Computed values

We ran DFT-PBEsol on Zr$_{3}$CdO (Cmcm, no. 63) and found that its DOS within ~0.2 eV of E$_{F}$ is 0.689 states/eV per atom, its G$_{Hill}$ is 64.25 GPa, its Hill-averaged Young's modulus is 166.0 GPa, its ν$_{H}$ is 0.292, its polycrystalline longitudinal elastic wave velocity v$_{l}$ is 5.388 km/s and its shear sound speed (polycrystalline) is 2.920 km/s.
When Cs$_2$TaBr$_6$ (Fm-3m, #225) is calculated with WC, the DOS within ~0.2 eV of E$_{F}$ is 0.982 states/eV per atom, the G$_{Hill}$ is 7.75 GPa, the Hill-averaged Young's modulus is 19.49 GPa, the elastic stiffness constant C$_{11}$ is 20.54 GPa, the elastic stiffness constant C$_{12}$ is 9.88 GPa and the elastic stiffness constant C$_{44}$ is 9.95 GPa.
We ran HISS on Ga$_{4}$Au$_{3}$NiCa$_{2}$ (P-4m2, no. 115) and found that its DOS within ~0.2 eV of E$_{F}$ is 0.321 states/eV per atom.
When Nb$_{5}$V$_{3}$ (P4/mmm, no. 123) (in the unit cell of V$_{3}$Mo$_{5}$) is calculated with DFT-r2SCAN, the DOS within ~0.2 eV of E$_{F}$ is 1.424 states/eV per atom.